{"compound": "ilmenite CdSnO₃", "space_group": "R3̄, #148", "method": "Boltzmann equation in the hybrid HSE06", "κC/(κP + κC) at 300 K (phonon BTE, HSE06) [%]": 3.49, "ratio of κL along the most conductive direction to that along the least conductive at 300 K (Boltzmann transport, HSE06)": 1.46, "lowest directional lattice thermal conductivity at 300 K from the Boltzmann transport equation with HSE06 [W m-1 K-1]": 5.64, "mean frequency-normalised phonon linewidth at 300 K from HSE06 Boltzmann transport [%]": 1.78, "average lattice thermal conductivity at 300 K (HSE06) [W m-1 K-1]": 7.4}
{"compound": "Sc₂AlN", "space_group": "C2/c, #15", "method": "Boltzmann equation in r2SCAN", "remark": "without scattering by electrons; metallic, and in good metals electrons carry most of the heat; the lattice part leaves out scattering by electrons, so may be too high", "anisotropy factor κ_lat(max)/κ_lat(min) at T = 300 K from the BTE with the r2SCAN meta-GGA": 1.53, "κ_lat along the lowest-conductivity axis (T = 300 K, BTE, r²SCAN) [W m-1 K-1]": 4.72, "orientation-averaged phonon thermal conductivity at 300 K from r²SCAN Boltzmann transport calculations [W m-1 K-1]": 6.26}
{"compound": "Bi₂SeS₂", "space_group": "R3̄m, #166", "system": "start: HSE06", "method": "G0W0@HSE06 with spin-orbit coupling", "energy margin of the topological classification (G0W0) [eV]": 0.71, "E_inv (G0W0, negative for inverted bands) [eV]": 0.71}
{"compound": "CaCuAs₂", "space_group": "Pnma, #62", "method": "r2SCAN", "modulus of elasticity in shear [GPa]": 28, "modulus of elasticity in tension [GPa]": 74}
{"compound": "Tm₄B₃C₄", "space_group": "P1̄, #2", "method": "r2SCAN", "bandwidth of hyperbolic dispersion [eV]": 0.28, "chroma C*": 2, "CIELAB L*": 62, "color coordinate a*": -1, "CIELAB yellow-blue coordinate b*": 2, "lowest of the three principal plasma energies [eV]": 1.94}
{"compound": "SrCuF₄", "space_group": "I4/mcm, #140", "system": "temperature: 300, mass of: Cu, mass: 16.0", "method": "Boltzmann equation in the hybrid HSE06, with Cu's mass set to 16", "remark": "without scattering by spins", "orientationally averaged κph at T = 300 K from the BTE with HSE06 force constants and an artificial mass for one element [W m-1 K-1]": 3.77, "phonon thermal conductivity κph in the best heat-conducting direction at 300 K from HSE06 Boltzmann transport, with the mass of one atomic species altered [W m-1 K-1]": 3.85, "smallest principal value of the HSE06 BTE lattice thermal conductivity tensor at 300 K with the mass of one element artificially altered [W m-1 K-1]": 3.62, "lattice thermal conductivity anisotropy ratio κ_max/κ_min at 300 K (BTE, HSE06, one element's mass changed)": 1.06, "directionally averaged lattice thermal conductivity of the isotopically pure crystal at 300 K from the Boltzmann transport equation using HSE06, with an altered atomic mass for one element [W m-1 K-1]": 3.78, "κ_lat(300 K) along the a axis from the BTE with HSE06 force constants and mass substitution on one element [W m-1 K-1]": 3.85}
{"compound": "NdBi₂O₄Cl", "space_group": "P4/mmm, #123", "method": "HSE06", "κph(300 K) along a from HSE06 Boltzmann transport calculations [W m-1 K-1]": 6.54, "lattice thermal conductivity κb at 300 K from HSE06 BTE calculations [W m-1 K-1]": 6.54, "HSE06 lattice thermal conductivity κ_lat in the c direction at 300 K from the phonon Boltzmann equation [W m-1 K-1]": 0.77, "HSE06 BTE mean free path Λ50 at 50% thermal conductivity accumulation at 300 K [nm]": 18.5, "isotopically pure mean κL at 300 K (HSE06, BTE) [W m-1 K-1]": 4.64, "4ph share of the total scattering rate of heat-carrying phonons at 300 K (HSE06 phonon BTE) [%]": 15.2}
{"compound": "ZnBeO₂", "space_group": "I4̄2d, #122", "method": "phonons at Γ and the response to a field (r2SCAN)", "static relative permittivity supplied to AMSET": 8.4, "effective POP energy [meV]": 84}
{"compound": "HfTe4", "space_group": "P21/m", "method": "optB86b-vdW", "mean atomic volume [Å³/atom]": 32.6}
{"compound": "Sb₂TeSe₂", "space_group": "R3̄m, #166", "system": "wavelength: 780, thickness: 2500, diameter: 30, bias: 5, gap: HSE06, bands: semilocal, permittivity: 80", "method": "a photodiode's simulation (drift-diffusion from r2SCAN+rVV10 and HSE06, with an input set by hand)", "remark": "with an input set by hand", "photodiode cut-off frequency [GHz]": 6.52, "photodiode quantum efficiency (QE) at 780 nm [%]": 100, "bandwidth-efficiency product (BEP) [GHz]": 6.52, "saturation current density J_sat [A/cm²]": 1957.8}
{"compound": "PdIr₂F₉", "space_group": "P321, #150", "system": "temperature: 300", "method": "Boltzmann equation in PET-OMat, on a structure that the potential relaxed and DFT didn't", "MLIP-predicted mean relative line width of the phonon modes at 300 K from the Peierls-Boltzmann equation [%]": 5.06, "relative coherence contribution to the lattice thermal conductivity at 300 K (BTE, machine-learned potential) [%]": 13.94, "fractional four-phonon scattering rate Γ4/Γ_tot of heat-carrying phonons at 300 K from the Boltzmann transport equation (BTE) using an ML interatomic potential [%]": 15.6, "MLIP-BTE mean free path Λ50 at 50% thermal conductivity accumulation at 300 K [nm]": 19.7}
{"compound": "Mn₃CrSe₆", "space_group": "R3̄, #148", "system": "(112̄3) surface", "method": "r2SCAN", "surface energy γ [J m-2]": 0.39}